Computed values

Q: What does r2SCAN ΔSCF on r2SCAN+rVV10 geometries give for a Si atom (in a molecule with no bond to the surface; bonded to 3 O and C) of intact adsorbed Si(nPr)(OMe)3 on SiO2(101) (α-cristobalite, single SiOH: 4.9 nm⁻²) (at a coverage of 0.61/nm²) (remark: not checked against measurements)?
A: The core-level Si 2p3/2 binding-energy shift (relative to Si bonded to 3 O and C in gaseous Si(nPr)(OMe)3) is 0.96 eV, the initial-state part of the Si 2p3/2 shift (relative to Si bonded to 3 O and C in gaseous Si(nPr)(OMe)3) is 1.62 eV and the final-state (screening) part of the Si 2p3/2 shift (relative to Si bonded to 3 O and C in gaseous Si(nPr)(OMe)3) is -0.66 eV.

Task: estimate the DLPNO-CCSD(T)/CBS//B3LYP-D4 plus ωB97M-V/SMD solvation result for the attack of aqueous F⁻, accompanied by NH4⁺, that breaks the Si–Si bond of the Si cluster model SiH2F-SiH3 (associative route in 1 M pre-associated etchant with 3 extra explicit solvent waters) (remark: this method missed its lab check; the change with temperature is unreliable).
Answer: per-bond log10 TST rate (rate in s⁻¹) for 1 M preassociated etchant at T = 80 °C 1.1

Task: estimate the HISS result for W_Ga point defect close to the interface of amorphous Al2O3 on amorphous InGaZnO4 (within a-InGaZnO4, 0.6 Å beyond interface 2, first shell of 5 O) (remark: one site in one model; one charge is only metastable; the glass itself may hold the carrier; an unsure charge correction).
Answer: +2/+1 CTL referenced to the VBM of amorphous InGaZnO4 4.01 eV

Q: What does DFT (r2SCAN) give for zinc oxide (ZnO) (P6_3mc) (wurtzite phase, (10-10) biaxial tension, equal in-plane strains, zero stress normal to the plane) (remark: past the first instability in r2SCAN)?
A: The elastic strain energy per atom under a biaxial strain of 14% is 262.8 meV/atom, the elastic strain energy per atom under a biaxial strain of 15% is 295.2 meV/atom and the elastic strain energy per atom under a biaxial strain of 16% is 322.6 meV/atom.

Task: estimate the LAK on r2SCAN geometries result for an In atom (bonded to 5 O at 2.06 to 2.35 Å) in amorphous ternary oxide containing indium and gallium in a mole ratio of 1 to 1 (defect-free, melt-quenched sample 5) (remark: such values missed their lab check, which had only other elements; a learned potential made the glass).
Answer: C_Q(¹¹⁵In) 137 MHz

Task: estimate the LAK on r2SCAN geometries result for an O atom (bonded to 2 Ga and 1 Zn; to 2 Ga without the defect; 3.16 Å from the defect) at interstitial H (charge -1; as H on metal; nearest metals Ga at 1.5 Å, Zn at 2.3 Å, Ga at 3.1 Å, Ga at 3.2 Å and Ga at 3.2 Å) in amorphous In-Ga-Zn-O (In:Ga:Zn = 1:2:1) (remark: such values missed their lab check; a learned potential made the glass; usually not the lowest form at this charge).
Answer: ¹⁷O quadrupole coupling constant (C_Q) -4.69 MHz

Q: What does r2SCAN+rVV10 give for dicobalt hexacarbonyl tert-butylacetylene adsorbed on bare W(110) (coverage 0.67 per nm², intact) (remark: partly dissociated, with a bond stretched by over 18%)?
A: The adsorbate-induced work function change is -0.09 eV.

Task: estimate the HISS result for a three-N-backbonded Ga dangling bond plus NH2 near the interface between SiO2 and the polar faces of GaN (interface 1 (SiO2 on Ga-polar GaN(0001)), 0.7 Å into the GaN) (remark: one site in one model; shallow levels aren't counted; a lower structure may be missing; the passivant also bonds to other atoms; its depth differs with its charge).
Answer: most stable defect charge state with the Fermi energy at the valence-band maximum of GaN 2 e and favored charge state under n-type-limit conditions, E_F = E_C of GaN 0.00 e

Task: estimate the CCSD(T)//ωB97X-D3(BJ) result for the gas-phase proton-transfer reaction Ti(NH2)Cl3 + NH3 → Ti(NH2)2Cl2 + HCl (remark: the same calculation in ωB97M-V missed its lab check on transition metals' reaction enthalpies).
Answer: molar reaction enthalpy Δ_rH at T = 298 K 64.4 kJ/mol

Q: What does rev-vdW-DF2 give for CH3CH(CH2)NCHCNC(CH3)CH3 on the Co/Si-terminated (110) surface of CoSi2 (remark: this method missed its lab check)?
A: The energy of formation from CH4(g), NH3(g) and H2(g) is 6.80 eV.

Q: What does RPBE on rescaled rev-vdW-DF2 geometries give for F diffusion away from the bulk at the Si-terminated PtSi(011) surface (axes b < a < c, 1.3 F atoms/nm², from its most stable site 2.37 to 4.73 Å deep to that up to 2.37 Å deep) (remark: not checked against measurements)?
A: The overall ΔE‡ (no ZPE correction) is 1.18 eV.

Q: What does ωB97M-V without VV10//ωB97X-D3(BJ) give for gaseous PtCl2(PMe3) (name: dichloro(trimethylphosphine)platinum)?
A: The net dipole moment is 6.29 D.